## post-reaction adduct of the gas-phase exchange reaction TaI$_{5}$ + Al(N(CH$_{3}$)$_{2}$)3 → Ta(N(CH$_{3}$)$_{2}$)I4 + Al(N(CH$_{3}$)$_{2}$)2I, spin multiplicity 1
PBE0-D3(BJ)//ωB97X-D3(BJ) results
remark: not checked against measurements
enthalpy at 298 K relative to the separated reactants: -139.4 kJ/mol

## Cl penetration TS at Al$_{3}$Ti(110) (Al-terminated), 1.4 Cl/nm², most stable surface site ↔ most stable subsurface site at 2.15–5 Å depth
rev-vdW-DF2 results
remark: the saddle leads to a state with a displaced host atom
vibrational frequency of Cl in the fixed host (lower of two modes across the path): 226 cm⁻¹
vibrational frequency of Cl in the fixed host (higher of two modes across the path): 327 cm⁻¹

## aqueous conversion of [Fe(C3H2O4)2(H2O)2]²⁻ (octahedral, quintet, ligand bound by 4 carboxyl O) to [Fe(C3H2O4)2(H2O)]²⁻ (square pyramidal, quintet, ligand bound by 4 carboxyl O), balanced by liquid water; ligand, in any protonation state: malonate
r2SCAN-D4/SMD//B3LYP-D4 with no outer waters results
remark: not checked against measurements
standard Gibbs energy change at 25 °C: 6.5 kJ/mol

## θ-CuAl$_{2}$(101) (Al/Cu termination) with a CN adlayer, A = 1.41 nm²
RPBE//rev-vdW-DF2 results
remark: not checked against measurements; the surface itself rearranges; at best metastable in rev-vdW-DF2
mean formation energy per adsorbate (5.7 per nm², against CH4(g), NH3(g) and H2(g)): 2.76 eV

## monoclinic Ga$_{2}$O$_{3}$, V$_\text{O}$–Hf$_\text{Ga}$ complex, Ga site with 6 O at avg. 2.00 Å and O site with 4 Ga at avg. 2.01 Å, spin moment 1 μB for charge +2 and 0 μB for charge +1, metastable state at charges +2 and +1
r2SCAN + one-dimensional multiphonon theory with HSE06 coupling results
remark: one charge is never the lowest (negative U); the pair isn't bound at some charges; near or past the s-wave limit, so it only shows fast capture; such values missed their lab check badly, and real capture can be far faster
direct multiphonon capture cross-section at 300 K (electron capture at charge +2): 6.5e-13 cm²

## amorphous InGaZnO$_{4}$ surface with 6.9 OH groups per nm², band of the O-H stretch of OH bonded to Ga and In (one mode per cell) at the reacting site after the step O-SiH2(NEt2)* + H2O → O-SiH2(OH)* + HNEt2 (earlier: SiH2(NEt2)2 binds at O-H and loses NEt2 as HNEt2), simulation cell of 1.2 nm²
r2SCAN+rVV10 results
remark: such values missed their lab check in r2SCAN+rVV10; one small patch, and a learned potential made the glass; the product may have lower forms
harmonic wavenumber: 3807 cm-1
anharmonic wavenumber (Morse estimate): 3620 cm-1
harmonic wavenumber with D in place of H: 2772 cm-1

## Si–O bond cleavage in Si(OSiH$_{3}$)$_{2}$(OH)-OH (SiO$_{2}$ cluster model) by HF with H$_{3}$PO$_{4}$ in aqueous solution, 3 additional explicit water molecules, 1 M preassociated etchant, associative pathway
r2SCAN-D4/SMD//B3LYP-D4 results
remark: this method missed its lab check; in ωB97M-V/SMD it lies below a neighboring minimum, so is no barrier from that side
Gibbs energy of the second transition state relative to the separated reactants (H transfer, 25 °C): 17.8 kJ/mol

## AlN with dual cation substitution by Mg (16.7%) and Hf (16.7%) in the layered-hexagonal (h-BN-type) phase, layers held planar, ε$_{xx}$ = ε$_{yy}$ = -3% referred to the wurtzite phase's (0001) plane, one SQS realization, Al$_{32}$Mg$_{8}$Hf$_{8}$N$_{48}$
HSE06 on r2SCAN+rVV10 geometries results
remark: not checked against measurements
highest filled level relative to the wurtzite film's (aligned at the anions): 0.77 eV
lowest empty level relative to the wurtzite film's (aligned at the anions): -0.26 eV

## C diffusion along the coincidence interface of W(001) with TiN(001), 8:9 lattice match, 45° rotation, strains of -0.2% and -0.2% in TiN
RPBE results
remark: the same calculation in r2SCAN missed its lab check; an idealized interface
segregation energy from its most stable site in bulk W (negative if bound): -2.45 eV

## rutile O$_{2}$Sn, Pd$_\text{Sn}$ defect, most favourable atomic arrangement for each defect charge
DD-r2SCAN results
remark: the supercell may bias an open shell's anisotropy; not checked against measurements
slope of the formation energy with tensile biaxial strain in the (001) plane (charge +1, Fermi level at the valence band top): 103 meV/%
slope of the formation energy with tensile strain under uniaxial stress along [100] (charge +1, Fermi level at the valence band top): 20 meV/%

## diamond(100)-(2×1), with one H on each dimer atom, etch step (*C)2(*CH)CH + CF3(g) → (*C)2(*CH)C• + CHF3(g) (CF3• taking H), 1.01 nm² cell
HSE06-D3(BJ)//r2SCAN+rVV10 results
remark: its k-points omit Γ, so the gap may be too wide
theoretical gap of the thin slab with its surface states (before the step): 4.62 eV
highest occupied level of the slab (before the step, relative to vacuum): -5.11 eV
lowest unoccupied level of the slab (before the step, relative to vacuum): -0.49 eV
theoretical gap of the thin slab with its surface states (at the transition state): 2.56 eV
theoretical gap of the thin slab with its surface states (after the step, with any gaseous product gone): 3.32 eV
highest occupied level of the slab (after the step, with any gaseous product gone, relative to vacuum): -4.78 eV

## α-Al$_{2}$O$_{3}$, Nb$_\text{Al}$ defect, q = +2
r2SCAN + T-matrix results
remark: not checked against measurements; the defect's scattering is probably a little low; a charged defect's resonance can depend on the cell's size
lowest resonant phonon-scattering frequency (sharp or broad, from the scattering phase shifts): 4.4 THz